When a vacancy on the Y sublattice in cubic Y2O3 (Ia-3, no. 206) (charge 0, spin 1/2, on the Y site with 6 O at a mean 2.28 Å, about C2 symmetry, nucleus: Y with 6 O at 2.23 to 2.35 Å, 5.02 Å from the atom with the most spin, mean of 2 alike) is calculated with PBEsol on HSE06 geometries (remark: the isotropic part lacks core polarization), the A_iso(⁸⁹Y) is -1.12 MHz and the anisotropic ⁸⁹Y hyperfine parameter b (A∥ = a + 2b) is -0.36 MHz.